binary-encounter-Bethe (BEB) theory on Hartree-Fock orbitals with an ωB97M-V threshold gives gaseous TeH(SiMe3) (name: hydrido(trimethylsilyl)tellurium) (remark: this method missed its lab check) a peak value of the total electron ionisation cross-section Q_ion of 17.6 Å². binary-encounter-Bethe (BEB) theory on G0W0 levels//ωB97X-D3(BJ) gives gaseous Pb(OH)2 (name: dihydroxolead) (remark: this method missed its lab check; too low, as an outer core shell is left out) a peak value of the total electron ionisation cross-section Q_ion of 8.39 Å². binary-encounter-Bethe (BEB) theory on Hartree-Fock orbitals with an ωB97M-V threshold predicts that gaseous NF2 (name: nitrogen difluoride) (remark: this method missed its lab check) has a peak value of the total electron ionisation cross-section Q_ion of 3.49 Å². binary-encounter-Bethe (BEB) theory on Hartree-Fock orbitals with an ωB97M-V threshold predicts that gaseous AlCl2(OSiMe3) (name: dichloro(trimethylsiloxo)aluminium) (remark: this method missed its lab check) has a peak value of the total electron ionisation cross-section Q_ion of 21.1 Å². binary-encounter-Bethe (BEB) theory on Hartree-Fock orbitals with an ωB97M-V threshold predicts that gaseous P(OMe)3 (name: trimethoxyphosphine) (remark: this method missed its lab check) has a peak value of the total electron ionisation cross-section Q_ion of 15.2 Å². binary-encounter-Bethe (BEB) theory on Hartree-Fock orbitals with an ωB97M-V threshold predicts that gaseous Sb(CF3)3 (name: tris(trifluoromethyl)antimony) (remark: this method missed its lab check) has a peak value of the total electron ionisation cross-section Q_ion of 15.2 Å². binary-encounter-Bethe (BEB) theory on G0W0 levels//ωB97X-D3(BJ) gives gaseous Ru(CO)(CNMe) (name: carbonyl(methyl isocyanide)ruthenium) (remark: not checked against measurements; a ground state's spin is unsure) a peak value of the total electron ionisation cross-section Q_ion of 18.6 Å² and an electron energy at the ionization cross section maximum of 73 eV. binary-encounter-Bethe (BEB) theory on G0W0 levels//ωB97X-D3(BJ) predicts that gaseous La(allyl)3 (name: tris(allyl)lanthanum) (remark: not checked against measurements) has a peak value of the total electron ionisation cross-section Q_ion of 32.1 Å² and an electron energy at the ionization cross section maximum of 67 eV.